Computed values

1. transition structure for formation of CoHCl and SiCl(CH3)3 via gas-phase ligand exchange of CoCl2 with SiH(CH3)3, on the quartet potential energy surface: ωB97X-D3(BJ) forming Si–Cl bond length 2.47 Å, Mayer bond index for the forming Si-Cl bond 0.49
2. gas-phase oxidative-addition pathway from Ru(CH2CHCH2)2 + SiH2Cl2 to Ru(CH2CHCH2)2(SiH2Cl)Cl: ωB97X-D3(BJ) (remark: a species has a lower, rearranged form) Si···Cl distance for the cleaved bond in the product 2.60 Å, Mayer bond index for the cleaved Si-Cl bond in the product 0.30, d(Ru–Si) of the new bond in the product 2.34 Å, Mayer bond index for the Ru-Si bond formed in the product 0.81, d(Ru–Cl) of the new bond in the product 2.35 Å, Mayer bond index for the Ru-Cl bond formed in the product 0.74
3. product complex of the vapor-phase ligand redistribution RhCl(PF3)2 + SiH(CH3)3 → RhH(PF3)2 + SiCl(CH3)3, calculated as a singlet: ωB97X-D3(BJ) Si–Cl distance (bond formed in the reaction) 2.13 Å, Mayer bond index of the Si-Cl bond that the reaction creates 0.86